Computed values

| crystal | symmetry | method | result |
|---|---|---|---|
| Ti₄Mn₃Cu | P4/mmm, No. 123 | r²SCAN | interband ε2 at 0.5 eV 60; interband ε2 at 0.75 eV 37; interband ε2 at 1 eV 34; interband ε2 at 1.25 eV 28; interband ε2 at 1.5 eV 25; interband ε2 at 2 eV 23 |
| YMg₅Pt₂ | Immm, No. 71 | r²SCAN | interband ε2 at 0.5 eV 93; interband ε2 at 0.75 eV 48; interband ε2 at 1 eV 38; interband ε2 at 1.25 eV 27; interband ε2 at 1.5 eV 20; interband ε2 at 2 eV 13 |
| CsCl-type LuHg | Pm3̄m, No. 221 | r²SCAN | interband ε2 at 3 eV 13; interband ε2 at 5 eV 3.9 |
| Ba₂LaAu | P4mm, No. 99 | r²SCAN | interband ε2 at 3 eV 4.8; interband ε2 at 5 eV 4.5 |
| Au4Zn3Ga | I4/mmm | r²SCAN | interband ε2 at 0.5 eV 95; interband ε2 at 0.75 eV 33; interband ε2 at 1 eV 21; interband ε2 at 1.25 eV 21; interband ε2 at 1.5 eV 20; interband ε2 at 2 eV 17 |
| ScTiAl4 | F-43m | r²SCAN | interband ε2 at 0.5 eV 48; interband ε2 at 0.75 eV 33; interband ε2 at 1 eV 31; interband ε2 at 1.25 eV 34; interband ε2 at 1.5 eV 34; interband ε2 at 2 eV 32 |
| Hf₂GeN | P6₃/mmc, No. 194 | r²SCAN | interband ε2 at 0.5 eV 45; interband ε2 at 0.75 eV 39; interband ε2 at 1 eV 28; interband ε2 at 1.25 eV 25; interband ε2 at 1.5 eV 22; interband ε2 at 2 eV 16 |
| Ta₅Mn | C2/m, No. 12 | r²SCAN | interband ε2 at 0.5 eV 70; interband ε2 at 0.75 eV 34; interband ε2 at 1 eV 28; interband ε2 at 1.25 eV 29; interband ε2 at 1.5 eV 27; interband ε2 at 2 eV 24 |
| Fe₄Pd₅Pt | P4/mmm, No. 123 | r²SCAN | interband ε2 at 0.5 eV 67; interband ε2 at 0.75 eV 34; interband ε2 at 1 eV 30; interband ε2 at 1.25 eV 30; interband ε2 at 1.5 eV 29; interband ε2 at 2 eV 22 |
| Li₄CeCu₃F₁₂ | Im3̄, No. 204 | r2SCAN+U | interband ε2 at 0.5 eV 0.00; interband ε2 at 0.75 eV 0.00; interband ε2 at 1 eV 0.00; interband ε2 at 1.25 eV 0.00; interband ε2 at 1.5 eV 0.00; interband ε2 at 2 eV 0.05 |
| BaZnAlSi2 | I-4m2 | r²SCAN | interband ε2 at 0.5 eV 26; interband ε2 at 0.75 eV 36; interband ε2 at 1 eV 20; interband ε2 at 1.25 eV 19; interband ε2 at 1.5 eV 15; interband ε2 at 2 eV 26 |
| SrCaAuSi₃ | Fmmm, No. 69 | r²SCAN | interband ε2 at 0.5 eV 14; interband ε2 at 0.75 eV 26; interband ε2 at 1 eV 16; interband ε2 at 1.25 eV 8.2; interband ε2 at 1.5 eV 7.6; interband ε2 at 2 eV 12 |